First-principles data

wurtzite magnesium telluride, W_Mg, 1 of 36 replaced
functional: DFT (PBEsol)
total magnetic moment per cell: 4 μ_B
largest atomic spin magnetic moment: 2.416 μ_B

Pt2NiCu5 (R3m), (11-20) surface, 3.9 Å film
functional: r2SCAN meta-GGA
total magnetic moment per atom: 0.22 μB/atom

triclinic NbSe2Cl2 (P-1, #2), ultrathin sheet, layer count 1
functional: rVV10
calculated lowest direct band-gap energy E_dir: 1.049 eV

BaMgAg (I4/mmm), (100) surface, 11.8 Å film
functional: r2SCAN meta-GGA
mean distance to the closest neighbouring atom: 3.057 Å
extent of the slab's atomic coordinates along the surface normal: 9.559 Å
shortest interatomic distance: 2.774 Å

tetragonal InAl4Sb5 (I-4m2, #119)
functional: revTPSS
calculated VBM–CBM gap: 1.10 eV

tetragonal CaAg2Ge2 (I4/mmm, #139), Ge_Ag×, 25-atom simulation cell
functional: DFT (PBEsol)
DOS near E_F (about ±0.4 eV): 0.272 states/eV per atom

rhombohedral sodium azide, Na_i×, 32-atom supercell, N-rich conditions
functional: DFT (PBEsol)
E_f: 2.30 eV

rhombohedral CaPS3 (R-3, #148), ultrathin sheet, 3-layer stack
functional: r²SCAN+D4
directionally averaged hole effective mass (harmonic mean): 2.167 m_0

(1 0 0) monoclinic IrRh2Co4 surface (C2/m, #12), slab thickness = 12.7 Å
functional: r2SCAN meta-GGA
work function Φ: 4.60 eV

Sr2MnReSi2 (P-4m2)
functional: PET-OMat-S (machine-learned potential)
atomic volume: 24.1 A^3/atom

(0 1 0) monoclinic RbLiCd3O4 surface (Cm, #8), slab thickness = 5.5 Å
functional: DFT (PBEsol)
E_vac − E_VBM: 4.64 eV

monoclinic La4SnPTe2 (P2/m, #10), P_Te× (site 2 of 2), 32-atom simulation cell
functional: r2SCAN meta-GGA
DOS near E_F (about ±0.4 eV): 0.318 states/eV per atom

tetragonal Fe4CoAl (P4/mmm, #123), Al_Fe× (14-fold site), 24-atom simulation cell
functional: PBEsol+DMFT
max. long-lived d moment (PM state): 2.302 μ_B
highest instantaneous on-site magnetic moment of the d electrons: 2.618 μ_B

orthorhombic vanadium(V) oxide (Pmmn, #59), Zn_V, 1 of 8 replaced
functional: r2SCAN meta-GGA
total magnetic moment per cell: 3 μ_B
largest atomic spin magnetic moment: 1.680 μ_B

tetragonal ScHf3Ir12 (P4/mmm, #123), V_Hf× (site 2 of 2), 32-atom simulation cell, with respect to the elemental phases
functional: HSE06 hybrid DFT
remark: doubtful: it includes the strain energy of another functional's geometry
E_f: 6.89 eV

monoclinic Cu2ZnSnSeTe3 (Cm, #8)
functional: r2SCAN meta-GGA
atomic volume: 27.2 A^3/atom